Computed values

Task: estimate the harmonic transition-state theory on optB88-vdW//rev-vdW-DF2 result for the reaction Ir(CH2CHCH2)(CO)3* + O* → Ir(CO)3* + CH2CH(CH2)O* on Ir(111) (remark: the same calculation in rev-vdW-DF2 missed its lab check on barriers; a bond is so stretched that an adsorbate may be little more than its pieces; a ligand is bound by another atom than usual; the saddle is only one stage's, and another may be higher; the barrier may be far too high, as the path may not begin at the reactant's lowest pose; DFT didn't follow the whole path).
Answer: common logarithm of the rate constant of the forward reaction in s⁻¹ per site, at 200 °C and unit coverages -13.8, common logarithm of the rate constant of the forward reaction in s⁻¹ per site, at 300 °C and unit coverages -9.2 and common logarithm of the rate constant of the forward reaction in s⁻¹ per site, at 400 °C and unit coverages -5.9

Q: What does transition-state theory on HSE06-D3(BJ)//r2SCAN+rVV10 give for the reaction Mo(CO)6 → Mo(CO)5* + CO at a full inhibitor layer of 1,2,4-triazole (bound by triazole + OH* → C2H2N3* + H2O; 3.4 per nm²), less one molecule per cell, on amorphous SiO2 with 4.1 OH/nm² (1.45 nm² cell, gas at 10 Pa) (remark: not checked against measurements; one patch of a glass that a learned potential made; the slab has a lower form; with estimated vibrations)?
A: The log10[k(250 °C)/s⁻¹] for the adsorbed precursor state reacting is -4.1.

Q: What does PBEsol give for Ti substituting for Si at the (112)[1-10] symmetric tilt grain boundary in C11b WSi2 (one solute atom per 0.82 nm²) (remark: not checked against measurements)?
A: The Rice-Wang strengthening energy per solute atom (positive = strengthening, negative = embrittling), solute left at its as-cleaved site is 0.68 eV.

Q: What does PBE0-D3(BJ)/SMD//B3LYP-D4 give for GeH(GeH3)2-H oxidation at the Ge-H bond (Ge cluster model, oxidant: H2O2, solvent: water) (1 further explicit water, etchant at 1 mol/L, one-step oxidation) (remark: this method missed its lab check; B3LYP-D4 and ωB97M-V disagree, so the saddle may be misplaced; ωB97M-V's barriers for Ge and SiGe are far above those from measured etch rates)?
A: The ΔG‡ at 25 °C (maximum rise in G from the reactants or any prior minimum) is 125.6 kJ mol⁻¹ and the lg(k/s⁻¹) per bond from Eyring theory at 25 °C and c(etchant) = 1 mol/L is -9.2.

Q: What does ωB97M-V//ωB97X-D3(BJ) give for gaseous Mo(allyl)(CO) (name: (allyl)(carbonyl)molybdenum) (remark: a ground state's spin is unsure)?
A: The spin multiplicity of the ground state is 2.

Task: estimate the HISS result for a-In-Ga-Zn-O (In:Ga:Zn = 10:1:1) containing an F_i defect (at a site where it rests at charge -1 as a fluoride ion, with F bonded to In at 2.07 Å, In at 2.21 Å, Fermi level at the conduction band minimum, against ½F2) (remark: a learned potential made the glass; not checked against measurements; one site in one model).
Answer: ΔEf (charge -1) -3.78 eV

Task: estimate the r2SCAN result for an In atom (bonded to 5 O and 1 H; to 5 O without the defect; 2.09 Å from the defect) at interstitial H (charge -1; as H on metal; nearest metals Zn at 1.6 Å, In at 2.1 Å, In at 2.3 Å, Zn at 2.6 Å and Zn at 3.1 Å) in amorphous indium zinc oxide with an atomic In:Zn ratio of 1:1 (remark: such values missed their lab check, which had only other elements; a learned potential made the glass; usually not the lowest form at this charge; includes a lasting rearrangement of the glass).
Answer: QCC C_Q for In-115 249 MHz and EFG asymmetry parameter η 0.42

Q: What does LAK on r2SCAN geometries give for an O atom (bonded to 4 In; to 3 In without the defect; 3.67 Å from the defect) at interstitial H (charge +1; as a hydroxyl; nearest metals Zn at 2.6 Å, In at 2.7 Å, Zn at 2.8 Å, In at 2.9 Å and In at 3.2 Å) in amorphous indium zinc oxide with an atomic In:Zn ratio of 5:1 (remark: such values missed their lab check; a learned potential made the glass)?
A: The C_Q(¹⁷O) is 3.68 MHz.

Task: estimate the HSE06 on r2SCAN+rVV10 geometries result for charge-compensated Co-doped Hf0.5Zr0.5O2, space group Pbcn (No. 60), 3.12% cation-site doping, 1.56% of O sites vacant (stress-free, one quasi-random Zr16Hf15CoO63 cell) (remark: not checked against measurements).
Answer: relative energy with respect to the ferroelectric Pca2_1 phase 56.8 meV per formula unit

Q: What does PBEsol (partly with r2SCAN force constants) + T-matrix and Boltzmann transport give for a tin-for-aluminum substitution in α-Al2O3 (charge +1, no free-carrier scattering, 1e20 defects/cm³) (remark: the same calculation in r2SCAN missed its lab check on dopants that give free carriers)?
A: The average phonon-defect scattering rate at 2 THz due to the mass difference only is 1.3 ns⁻¹, the average phonon-defect scattering rate at 3 THz due to the mass difference only is 12 ns⁻¹, the average phonon-defect scattering rate at 4 THz due to the mass difference only is 120 ns⁻¹, the average phonon-defect scattering rate at 6 THz due to the mass difference only is 120 ns⁻¹, the average phonon-defect scattering rate at 8 THz due to the mass difference only is 72 ns⁻¹ and the average phonon-defect scattering rate at 12 THz due to the mass difference only is 39 ns⁻¹.

Task: estimate the r2SCAN result for the Σ13 (320)[001] symmetric tilt grain boundary in L12 Al3Sc (remark: not checked against measurements; a lower structure may exist).
Answer: grain-boundary energy γGB 0.953 J m⁻² and areal excess volume 0.49 Å

Task: estimate the PBEsol on HSE06 geometries result for a gallium-vacancy complex in Si (charge -1, spin 1, about C3v symmetry, nucleus: Si with 4 Si at 2.35 to 2.37 Å, 2.37 Å from the atom with the most spin, mean of 6 alike) (remark: the isotropic part lacks core polarization).
Answer: ²⁹Si Fermi contact term -6.83 MHz and anisotropic ²⁹Si hyperfine constant b (A∥ = a + 2b) -2.15 MHz